PBEsol ΔSCF on r²SCAN+rVV10 geometries predicts that a surface Ru atom (bonded to O and 9 Ru, and to Mo of the adsorbate; 1.2 Å below the adsorbate-free surface's top heavy atom; one of 2 alike) beside reacted Mo(C6H6)2 (split into C6H6Mo (on O and Ru) and C6H6 (with no bond to the surface)) on O-precovered Ru(0001) (0.25 ML, hcp sites, 2×2) (adsorbed at a surface density of 0.99 × 10¹⁴ per cm²) (remark: its lab check passed, but had no case like this; other products may be lower) has an EB(Ru 3d5/2) (EF = 0, calibrated to one experimental line) of 280.07 eV and a Ru 3d5/2 binding energy shift relative to the substrate peak of 0.07 eV.